Calculated properties

An N atom (in C4H12N2Ti; bonded to 2 C and Ti) of the adsorbed product of the step Ti(NMe2)3* → Ti(NMe2)2* + NMe2* (earlier: Ti(NMe2)4 dissociates at its bond to NMe2) on bare W(110) (coverage 0.88 per nm²) was studied in r2SCAN on r2SCAN+rVV10 geometries (remark: the product may have lower forms), where its ground-state Bader charge of N equals -1.28 e.
An O atom (bonded to 3 Ga at 1.84 to 1.98 Å) in amorphous multicomponent oxide with In, Ga and Zn cations in a mole ratio of 1:2:1 (melt-quench model no. 8, without defects) was studied in LAK on r2SCAN geometries (remark: such values missed their lab check; a learned potential made the glass), where its C_Q(¹⁷O) equals 4.37 MHz.
Within r²SCAN, near-interface trivalent silicon (two Si back bonds, one O back bond), HfSiO4 on Si(001) (0.6 Å into the Si from interface 2, the lower (001) face of Si against HfSiO4, total charge 0, reaction: Si• + H2S → Si-SH + H) (remark: one path at one site in one model; the bonds that change differ from those named; the released atom ends up bonded, not free; not checked against measurements) is found to have a backward barrier of 0.88 eV.
a shorted capacitor of wurtzite Al0.67Sc0.33N (0001) on Pt(111) and under Ti(0001) (8 cation planes thick, ordered alloy with zigzag chains of the rarer cation, fcc Pt and hcp Ti strained to fit the film, single domain, polarized toward the top interface) was studied in RPBE on r2SCAN+rVV10 geometries (remark: the same calculation in HSE06 missed its lab check; an electrode reconstructed; an interface reacted), where its electron Schottky barrier height with polarization pointing away from the interface equals 1.31 eV, its electron Schottky barrier height with polarization pointing toward the interface equals 0.74 eV, its hole barrier height for polarization directed away from the interface equals 1.32 eV and its p-type Schottky barrier with polarisation pointing towards the interface equals 1.89 eV.
Within r²SCAN, interstitial O near the interface of amorphous Al2O3 on amorphous InGa3Zn2O8 (5.8 Å into the amorphous InGa3Zn2O8 from interface 1, bonded to 1 O at charge +2, bonded to 1 Ga + 2 In + 1 Zn at charge -2) (remark: one site in one model; shallow levels aren't counted; the defect moves or rebonds away from this site; its depth differs with its charge) is found to have an equilibrium trap charge state with EF at Ev of a-InGa3Zn2O8 of 2 e and a most stable charge state when EF lies at the CBM of a-InGa3Zn2O8 of -2 e.
A boron–magnesium defect pair (B_Si–Mg_Si) in 4H-carborundum (4H polytype, charge 0, spin 3/2, on the quasi-cubic site of Si and the quasi-cubic site of Si, about C1 symmetry, nucleus: Mg with 4 C at 2.12 to 2.16 Å, part of the defect, 2.12 Å from the atom with the most spin) was studied in DD-PBE0 on HSE06 geometries (remark: the ground state is unsure; the sign means little, as η is near 1), where its magnesium-25 quadrupole coupling constant eQV_zz/h equals 3.24 MHz.
an antiparallel bilayer of CdI2-type ZnBr2 on SnS2 in AbC CbA stacking (stacking sequence read from the bottom up, capital letters denote anions, lattice-matched by strain) was studied in optB86b-vdW (remark: not checked against measurements), where its potential step (top vacuum minus bottom vacuum) equals 25.2 mV.
N on O's site next to Si on Hf's site in HfZrO4 (space group Pc) (polar orthorhombic phase, Hf and Zr in alternate (001) planes, charge +2, spin 1/2, on the O site with 2 Hf and 2 Zr at a mean 2.19 Å, about C1 symmetry) was studied in PBEsol on HSE06 geometries, where its sum of Hf atomic spin populations equals 0.01 electrons, its sum of N atomic spin populations equals 0.62 electrons, its sum of O atomic spin populations equals 0.37 electrons, its sum of Si atomic spin populations equals 0.00 electrons and its sum of Zr atomic spin populations equals 0.00 electrons.